* tetragonal SrPd2As2 (space group I4/mmm): SevenNet-l3i5 (machine-learned potential) volume 20 Å3/atom